{"formula": "otherwise clean Ge(001)-2×1 with its in-plane lattice constant strained by −1.5%", "case": "reaction GeH3* → GeH2* + H* (decomposition of an adsorbed fragment; the group's H moves to a surface Ge atom that is three or more bonds from its site) at the two atoms of one dimer (Ge-GeH3 and Ge-H), 2.48 nm² cell", "xc": "r2SCAN+rVV10", "length of the newly formed H-Ge bond in the product [Å]": 1.55}
{"formula": "individual Au atom on the (111) surface of Rh", "xc": "PBEsol", "remark": "the same calculation in r2SCAN+rVV10 missed its lab check on metal adatoms", "adatom binding energy relative to the free atom (negative = bound) [eV]": -3.373}
{"formula": "diffusion of the pair of substitutional Mo and a vacancy on Al sites along the Σ5 (210)[001] symmetric tilt grain boundary in L12 Al3Sc", "xc": "RPBE", "remark": "not checked against measurements", "ΔE_seg (reference: same defect in bulk Al3Sc, negative = segregation favored) [eV]": -1.17}
{"formula": "amorphous indium gallium oxide with an atomic In:Ga ratio of 1:1", "case": "In atom (bonded to 5 O and 1 H; to 4 O without the defect; 1.86 Å from the defect) at interstitial H (charge -1; as H on metal; nearest metals Ga at 1.8 Å, In at 1.9 Å, In at 3.0 Å, In at 3.6 Å and In at 3.7 Å)", "xc": "HSE06 on r2SCAN geometries", "remark": "such values missed their lab check, which had only other elements; a learned potential made the glass; usually not the lowest form at this charge; includes a lasting rearrangement of the glass", "¹¹⁵In quadrupole coupling C_Q (eQV_zz/h) [MHz]": 321}
{"formula": "intermediate of the gas-phase ligand exchange Ir(Me-amd)(CO)2 + AlCl3 → IrCl(CO)2 + Al(Me-amd)Cl2", "case": "singlet, with both the old and the new bonds; Me-amd: N,N'-dimethylacetamidinate", "xc": "ωB97X-D3(BJ)", "Al–N separation for the bond created by the reaction [Å]": 1.87, "Mayer bond index of the Al-N bond that the reaction creates": 0.83}
{"formula": "gallium antimonide", "case": "H–Si defect pair (H_i–Si_Sb), charge 0, C3v symmetry", "xc": "HSE06 at r2SCAN's lattice", "d(H–Si) at the defect (64-atom host supercell, 1 k-point) [Å]": 1.557}
{"formula": "N on O's site with added H near the interface of amorphous Al2O3 on amorphous InGaZnO4", "case": "0.2 Å into the amorphous InGaZnO4 from interface 1", "xc": "r2SCAN", "remark": "one site in one model; not checked against measurements", "H binding energy at fixed charge state q = 0 (free-atom reference, positive = bound) [eV]": 4.34, "H binding energy with EF at the conduction band edge of a-InGaZnO4 (free-atom reference, positive = bound) [eV]": 4.20}
{"formula": "bare buckled-dimer Si(100)-p(2×2) + Br (1.7 nm⁻²)", "case": "recoil ejection of Br from the surface, kick along the outward normal to the Br atom, which has 1 Br-Si bond to the surface and is outermost, 1.18 nm² cell at 0 K", "xc": "r2SCAN molecular dynamics", "remark": "not checked against measurements", "estimated kinetic energy remaining in the outward motion of Br once free of the surface, given a recoil of 4.976 eV [eV]": 0.24, "estimated kinetic energy remaining in the outward motion of Br once free of the surface, given a recoil of 5.395 eV [eV]": 0.74}
{"formula": "substrate-free ZrO2 film with a thickness of 6 cation layers, cut parallel to the (010) plane of the polar Pca21 crystal", "case": "polar axis c, 2×1 cell, bare, doped with 1 Si for Zr per 54 Å² cell, dopants in the outermost cation layer", "xc": "LDA on r2SCAN+rVV10 geometries", "remark": "not checked against measurements", "Si incorporation energy with uptake of α-cristobalite SiO2 and release of monoclinic ZrO2 [eV per Si]": -0.225, "ΔE_vac(doped) − ΔE_vac(undoped) with ΔE_vac taken as dopant-side face minus far face [eV]": -0.11}
{"formula": "bare NiSi(010), in the setting Pnma, whose b is the shortest axis", "case": "Cl atom (bonded to Si and Ni of the surface) of reacted NbCl5 (split into Cl3Nb (on Ni and Si), Cl (on Si) and Cl (on Ni and Si)), coverage 0.89 per nm²", "xc": "RPBE ΔSCF on r2SCAN+rVV10 geometries", "remark": "not checked against measurements; the thin slab distorts; the surface is metastable, as it has a lower form; other products may be lower", "ΔEB(Cl 2p3/2) + Φ(adsorbate-free surface), relative to the average over 5 Cl bonded to Nb in gaseous NbCl5 [eV]": -2.91}
{"formula": "a-SiO2 surface at a coverage of 4.1 OH/nm²", "case": "loss peak (mostly the scissor of CH2 bonded to two C) in the infrared difference spectrum (after less before, reacting groups only, field normal to the surface, 20 cm-1 line width) of the step O-H* + O-Ru(EtCp)* → (O)2Ru* + EtCpH (earlier: Ru(EtCp)(dmpd) binds at O-H and loses dmpd as Hdmpd; dmpd = 2,4-dimethylpentadienyl), 1.5 nm² cell", "xc": "r2SCAN+rVV10", "remark": "not checked against measurements; one small patch, and a learned potential made the glass; the product may have lower forms", "decrease in IR intensity per cell (single-line equivalent, matched by peak height) [km/mol]": 2.1}
{"formula": "TiSi2", "sg": "Cmcm", "case": "interstitial I, most stable site, I takes a site of Si and pushes that atom out, I next to 6 Ti and 9 Si, host Si displaced off the lattice sites", "xc": "r2SCAN", "shortest iodine-titanium distance [Å]": 2.72, "shortest iodine-silicon distance [Å]": 2.83, "distance from I to the nearest ideal Si lattice site (vacant) [Å]": 0.12}
{"formula": "m-zirconium dioxide", "case": "Ba on the Zr site (Ba_Zr), net spin 1 μB at charge -1 and 0 μB at charge -2", "xc": "HISS", "remark": "one charge is never the lowest (negative U); such values missed their lab check", "0 K emission peak width (FWHM) for capture of a CBM electron by the -1 charge state [eV]": 0.62}
{"formula": "single Al adatom on Ag(111) with both in-plane lattice constants reduced by 3%", "xc": "RPBE", "remark": "not checked against measurements", "adatom migration barrier for hopping in the most favourable direction [eV]": 0.044, "surface exchange barrier [eV]": 0.379}
{"formula": "4H-SiC", "sg": "P63mc", "case": "P on Si's site next to interstitial N, in its lowest form at each charge", "xc": "HSE06", "remark": "the pair may not be bound; not checked against measurements", "relaxation volume (charge state +2, electron reservoir at the VBM) [Å^3]": 8.1, "Ω_rel for q = +2 with EF at the conduction-band minimum [Å^3]": 8.8, "biaxial strain coefficient of the formation energy ((001) plane, tensile strain positive) in charge state +2, Fermi energy at the valence-band maximum [meV/%]": -300, "dE_f/dε for uniaxial stress ∥ [100] (ε > 0 in tension, q = +2, EF = E_VBM, min. over orientations) [meV/%]": -193, "maximum strain derivative of the defect formation energy over orientations, uniaxial tension along [100], charge state +2, Fermi level at the VBM [meV/%]": -25}
{"formula": "aluminum nitride", "case": "Li on the Al site (Li_Al), net spin 2 μB at charge 0 and 1 μB at charge -1", "xc": "HISS", "remark": "such values missed their lab check", "0 K emission peak width (FWHM) for capture of a CBM electron by the 0 charge state [eV]": 0.60}
{"formula": "the aqueous equilibrium [La(C2O4)(H2O)7]⁺ + C2O4²⁻ ⇌ [La(C2O4)2(H2O)4]⁻ + 3 H2O", "case": "ligand, in any protonation state: oxalate", "xc": "LC-ωPBE-D3(BJ)/SMD//B3LYP-D4 with no outer waters", "remark": "the same calculation in ωB97M-V/SMD missed its lab check; the method's mean absolute error on like measurements is 10.4 log units", "log₁₀ K_bind (25 °C)": 9.8}
{"formula": "gaseous RuClBr", "case": "name: bromochlororuthenium", "xc": "binary-encounter-Bethe (BEB) theory on G0W0 levels//ωB97X-D3(BJ)", "remark": "not checked against measurements", "total electron ionization cross section at 100 eV [Å²]": 12.7, "total electron ionization cross section at 200 eV [Å²]": 9.89, "total electron ionization cross section at 500 eV [Å²]": 5.74, "total electron ionization cross section at 1000 eV [Å²]": 3.46}
{"formula": "clean GaAs(110) surface", "case": "reaction PH2C(CH3)3(g) → PHC(CH3)3* + H* (dissociative adsorption; PHC(CH3)3 goes to the As atom and H to the Ga atom) at two top atoms that face each other across a trough (bare Ga and bare As), 1.35 nm² cell", "xc": "r2SCAN+rVV10", "remark": "this method missed its lab check on barriers; a higher saddle may lie on the way", "activation energy from the adsorbed state [eV]": 1.30, "transition-state energy relative to the separated reactants [eV]": 0.08, "energy barrier of the reverse step [eV]": 0.35}
{"formula": "SiHCl3(a) → SiHCl2(a) + Cl(a) on Si-terminated t-MoSi2(112) predosed to a coverage of 5.6 I atoms/nm²", "case": "1.24 nm² cell", "xc": "RPBE//rev-vdW-DF2", "remark": "the surface itself rearranges; the barrier may be too high, as the path starts above the reactants' lowest state; the layer rearranges into a higher form than its reference, and a lower one may exist; the search may have missed a lower arrangement of the layer; the reactant is unbound in this method, so this means little", "activation energy (Ea) relative to the adsorbed reactant state [eV]": 2.84}
{"formula": "amorphous In-Ga-Zn oxide (In:Ga:Zn = 1:2:1)", "case": "O atom (bonded to 3 In at 2.08 to 2.15 Å), defect-free, quenched sample 6", "xc": "HSE06 on r2SCAN geometries", "remark": "such values missed their lab check; a learned potential made the glass", "¹⁷O quadrupole coupling constant (C_Q) [MHz]": 4.75}
{"formula": "Si–C bond scission in Si(OH)3-CH3, a molecular model of low-k organosilicate glass, via acidic hydrolysis with H3O⁺ in water", "case": "6 further explicit waters, etchant at 1 mol/L, dissociative path", "xc": "PBE0-D3(BJ)/SMD//B3LYP-D4", "remark": "this method missed its lab check; probably too high, as the hydronium must stay beside the bond", "Gibbs free energy of activation ΔG‡ at 25 °C for the greatest climb from the reactants or any previously reached minimum [kJ mol⁻¹]": 166.0, "log10 k (Eyring, per bond, k in s⁻¹, 25 °C, 1 M etchant)": -16.3}
{"formula": "vapor-phase oxidative addition (OA) step RhH(CO)3 + SiHCl3 → RhH2(SiCl3)(CO)3", "xc": "transition-state theory with Eckart tunneling on PBE0-D3(BJ)//ωB97X-D3(BJ)", "remark": "the same calculation in ωB97M-V missed its lab check on rates; overstated, as the saddle lies below the reactants; may be far slower at low pressure", "log10 of the high-pressure-limit rate constant (cm³ molecule⁻¹ s⁻¹) at 100 °C": -13.3, "log10 of the high-pressure-limit rate constant (cm³ molecule⁻¹ s⁻¹) at 200 °C": -13.8, "log10 of the high-pressure-limit rate constant (cm³ molecule⁻¹ s⁻¹) at 300 °C": -14.1, "log10 of the high-pressure-limit rate constant (cm³ molecule⁻¹ s⁻¹) at 400 °C": -14.3}
{"formula": "Cu at the Σ5 (001) twist grain boundary in fcc Al", "case": "substituting for Al, 1.25 solute atoms per nm²", "xc": "LAK + Landauer transport", "remark": "the same calculation in r2SCAN missed its lab check on pure metals' clean boundaries; the solute changed the boundary's structure; may not be converged", "excess specific resistance relative to the clean boundary [fΩ m²]": 0.001, "RA [fΩ m²]": 0.303, "electron reflection coefficient R (mean) [%]": 30.3, "Landauer conductance per unit area [×10¹⁵ S/m²]": 1.001}
{"formula": "NbSi2", "sg": "P6222", "case": "Mn migration by the vacancy mechanism, on Nb's site, paired with a vacancy of Nb", "xc": "r2SCAN", "remark": "this method missed its lab check; an upper bound; a lower path may be missing", "extrinsic diffusion activation energy (fixed vacancy concentration) [eV]": 4.56}
{"formula": "amorphous gallium zinc oxide with an atomic Ga:Zn ratio of 1:5", "case": "O atom (bonded to 1 Ga and 2 Zn; 3.78 Å from the defect) at interstitial H (charge -1; as H on metal; nearest metals Zn at 1.6 Å, Zn at 1.7 Å, Zn at 2.7 Å, Zn at 2.9 Å and Zn at 3.0 Å)", "xc": "r2SCAN", "remark": "such values missed their lab check; a learned potential made the glass; usually not the lowest form at this charge; includes a lasting rearrangement of the glass", "¹⁷O quadrupole coupling constant (C_Q) [MHz]": 5.35, "EFG asymmetry parameter η": 0.62}
{"formula": "beta-silicon nitride", "case": "Ir interstitial (Ir_i), charge -2, spin 1/2, about C3h symmetry, nucleus: N with 3 Si at 1.73 to 1.79 Å, 2.57 Å from the atom with the most spin, mean of 3 alike", "xc": "HSE06", "remark": "this charge is never the stable one", "smallest-magnitude principal value of the ¹⁴N hyperfine tensor [MHz]": 7.93, "¹⁴N HFC principal value Aii (second largest in magnitude) [MHz]": 8.11, "¹⁴N HFC tensor principal value of greatest magnitude [MHz]": 19.1, "core polarisation term of the ¹⁴N isotropic HFCC [MHz]": -3.59}
{"formula": "ordered Hf0.5Zr0.5O2", "sg": "P2_1, No. 4", "case": "Re on the Hf site (Re_Hf), an ordered alloy", "xc": "r2SCAN with HSE06 band edges", "remark": "spin-orbit coupling matters here, and is left out; less sure for a partly filled d or f shell; the host's gap may be too narrow", "(1-/0) charge transition level above the VBM [eV]": 4.17, "(1-/0) charge transition level below the CBM [eV]": 1.54, "(3-/1-) charge transition level above the VBM [eV]": 4.60, "(3-/1-) charge transition level below the CBM [eV]": 1.10}
{"formula": "[TeO2F4]²⁻ + 2 H⁺ + 2 e⁻ ⇌ [TeOF4]²⁻ + H2O couple in water", "xc": "PBE0-D3(BJ)/SMD//B3LYP-D4 with 12 explicit outer waters", "remark": "the method's mean absolute error on like measurements is 0.19 V", "standard reduction potential vs. SHE [V]": 1.20}
{"formula": "RuAl", "sg": "Pm-3m", "case": "Ta migration by the vacancy mechanism, starting from Ta on Ru's site and a vacancy of Ru, whose lowest pair has Ta moved to Al's site", "xc": "optB86b-vdW on r2SCAN geometries", "remark": "not checked against measurements; an upper bound; activation energies built on it missed their lab check", "3D migration barrier [eV]": 2.69, "energy of the highest solute–vacancy exchange transition state above the lowest-energy solute–vacancy pair [eV]": 2.09}
{"formula": "beta-gallium(III) oxide", "sg": "C2/m, No. 12", "case": "Si–Fe defect pair (Si_Ga–Fe_Ga), charge +1, spin 5/2, on the Ga site with 4 O at a mean 1.84 Å and the Ga site with 6 O at a mean 2.00 Å, about Cs symmetry, nucleus: Si with 4 O at 1.65 Å, part of the defect, 3.29 Å from the atom with the most spin", "xc": "DD-PBE0 on HSE06 geometries", "net spin within the atom's Voronoi cell [electrons]": 0.004}
{"formula": "Pd(111) (clean surface)", "case": "C atom (bonded to H, 2 C and Ru, and to Pd of the surface) of intact adsorbed Ru(EtCp)2, coverage 0.95 per nm²", "xc": "r2SCAN on r2SCAN+rVV10 geometries", "remark": "partly dissociated, with a bond stretched by over 18%", "ground-state Bader charge of C [e]": -0.14, "atoms-in-molecules (AIM) charge on C with the core vacancy present and its charge counted [e]": -1.21, "Bader electrons gained by the adsorbate upon core-hole creation (overestimates the charge transfer)": 0.81}